Computed values

Formula, Space group, System, Functional, Result
PbPdPt2O6, Cmmm, -, r2SCAN+rVV10, density of states N(E) averaged over approximately E_F ± 0.2 eV 0.292 states/eV per atom
tetragonal BiEr₂N₂, #139, -, LDA+U, density of states N(E) averaged over approximately E_F ± 0.2 eV 0.463 states/eV per atom; spin polarization near the Fermi level 17.39 %; max. atomic spin moment m_s 2.913 Bohr magnetons
tetragonal Ga₂Ag₂Sc, #139, using the YAg₂Ga₂ cell parameters, GGA-PBEsol, density of states N(E) averaged over approximately E_F ± 0.2 eV 0.579 states/eV per atom
orthorhombic ordered YP₀.₂₅Sb₀.₇₅, #65, -, GGA-PBEsol, density of states N(E) averaged over approximately E_F ± 0.2 eV 0.148 states/eV per atom; VRH shear modulus G 41.21 GPa; Young's modulus E in the Hill approximation 103.5 GPa; Poisson's ratio ν_H in the Hill approximation 0.256; v_L (polycrystal) 4.652 km/s; transverse wave speed c_T in a polycrystalline solid 2.664 km/s
LaY4Cu, P4/mmm, on the lattice of LaY4Ag, optB86b-vdW, density of states N(E) averaged over approximately E_F ± 0.2 eV 1.591 states/eV per atom
cubic Cu₄ScMg, #216, using the MgYCu₄ cell parameters, HISS, density of states N(E) averaged over approximately E_F ± 0.2 eV 0.410 states/eV per atom
tetragonal GaIr₂Mg, #123, "+1.5% biaxial strain parallel to (100), zero out-of-plane strain", r2SCAN+rVV10, density of states N(E) averaged over approximately E_F ± 0.2 eV 0.258 states/eV per atom; average v_F 9.352 10⁵ m/s; E_strained − E_unstrained 9.291 meV per atom; mean in-plane stress σ_∥ (positive = tensile) 6.907 GPa
TiIn6, Fm-3m, -, r2SCAN+D3(BJ)-ATM, density of states N(E) averaged over approximately E_F ± 0.2 eV 0.599 states/eV per atom
monoclinic Y₄BNS₂, #10, -, GGA-PBEsol, density of states N(E) averaged over approximately E_F ± 0.2 eV 0.215 states/eV per atom; VRH shear modulus G 72.51 GPa; Young's modulus E in the Hill approximation 177.7 GPa; Poisson's ratio ν_H in the Hill approximation 0.225; v_L (polycrystal) 6.383 km/s; transverse wave speed c_T in a polycrystalline solid 3.802 km/s
TaW2ReP4, P-6m2, -, HSE, density of states N(E) averaged over approximately E_F ± 0.2 eV 0.367 states/eV per atom
A15 trichromium silicide, -, (111) plane strained biaxially by -2%, GGA-PBEsol, density of states N(E) averaged over approximately E_F ± 0.2 eV 0.642 states/eV per atom; E_strained − E_unstrained 15.11 meV per atom; mean in-plane stress σ_∥ (positive = tensile) -11.30 GPa
VPt, P4/mmm, -, GGA-PBEsol, density of states N(E) averaged over approximately E_F ± 0.2 eV 0.673 states/eV per atom; average v_F 4.694 10⁵ m/s; VRH shear modulus G 159.1 GPa; Young's modulus E in the Hill approximation 399.4 GPa; elastic stiffness constant C11 587.7 GPa; elastic stiffness constant C12 73.79 GPa